Computed values

Q: What does RPBE//r2SCAN+rVV10 give for the removal of one surface atom as SiI(g) on originally adsorbate-free Si(100) with buckled dimer rows in p(2×2) order, with 5.1 I nm⁻² added by adsorption (1.18 nm² cell) (remark: not checked against measurements; an upper bound)?
A: The removal energy (at the easiest site found, with any ligands taken from the surface) is 4.41 eV.

Q: What does rev-vdW-DF2//r2SCAN+rVV10 give for the removal of one surface atom as GeCl2(g) on Ge(100)-(2×1) slab, one OH plus one H per dimer, every OH on the same row side, after Cl substitution of 3.1 OH per square nanometre (1.28 nm² cell) (remark: not checked against measurements; an upper bound; its electronic state is in doubt)?
A: The removal energy (at the easiest site found, with any ligands taken from the surface) is 3.62 eV.

Q: What does RPBE//r2SCAN+rVV10 give for the removal of one surface atom as AsCl3(g) on GaAs(110) surface carrying 13.3 adsorbed chlorine atoms per nm², with no adsorbates beforehand (1.35 nm² cell) (remark: not checked against measurements; a rebuilt layer, which a real surface needn't reach; an upper bound)?
A: The removal energy (at the easiest site found, with any ligands taken from the surface) is 1.05 eV.